Calculated properties

- the reaction Ti(NH)Br* → Ti(HBr)N* on N/Ti-terminated TiN(100): rev-vdW-DF2 (remark: this method puts whole depositions too far uphill) reaction energy with each species adsorbed separately 3.02 eV